DFT results

According to LAK on r2SCAN geometries, a Zn atom (neighbours O at 1.88, 1.92, 2.07 and 2.18 Å; H at 1.74 Å; nearest metal Zn at 2.72 Å; 1.74 Å from the defect) at an O vacancy holding two H (charge +1; as two H on metals; the missing O was bonded to 2 In and 2 Zn; nearest metals In at 2.0 Å, In at 2.2 Å, Zn at 2.2 Å, Zn at 2.3 Å and Ga at 3.4 Å) in low-density a-InGaZnO4 (ρ = 5.24 g/cm³) (remark: a learned potential made the glass; this form is never the stable one in HSE06) has a s-channel spin population in the atom's projector augmented-wave sphere of -0.012 electrons, a p-electron spin moment of the atom within its PAW sphere of -0.003 electrons and a spin-up minus spin-down d occupation in the atom's PAW sphere of 0.090 electrons.

According to r2SCAN+rVV10, H2O adsorbed on dried amorphous SiO2, with strained, exposed Si and 1.4 free OH per nm² (coverage 0.69 per nm², intact) (remark: one small patch, and a learned potential made the glass; the surface is metastable, as it has a lower form; at best metastable, as a reacted form is lower in r2SCAN+rVV10) has a surface distortion energy of 1.33 eV, a distortion energy of the adsorbate, E_dist,ads of 0.13 eV, an interaction term of the adsorption energy, with adsorbate and surface in their deformed geometries of -2.59 eV, a dispersion component of the adsorption energy from the nonlocal correlation functional of -0.11 eV, a change in zero-point energy upon adsorption of 0.14 eV and a highest harmonic wavenumber of the adsorbate of 3744 cm^-1.